Simulation summary

CoCu3Al4 (P4/mmm, tetragonal) by PBEsol+DMFT => largest long-lived d-shell local moment in the paramagnetic state 0.244 Bohr magnetons, largest instantaneous d-shell magnetic moment 1.304 Bohr magnetons, effective mass enhancement 1.290
Fe2Co (P-3m1, trigonal) by PBEsol+DMFT => largest long-lived d-shell local moment in the paramagnetic state 1.926 Bohr magnetons, largest instantaneous d-shell magnetic moment 2.420 Bohr magnetons
1T-PdSe2 by PBEsol+DMFT => largest long-lived d-shell local moment in the paramagnetic state 0.044 Bohr magnetons, largest instantaneous d-shell magnetic moment 0.953 Bohr magnetons, effective mass enhancement 1.034
NiCu (001) surface (I4_1/amd, tetragonal), 5.2 Å slab by PBEsol+DMFT => largest long-lived d-shell local moment in the paramagnetic state 0.686 Bohr magnetons, largest instantaneous d-shell magnetic moment 1.016 Bohr magnetons, effective mass enhancement 4.402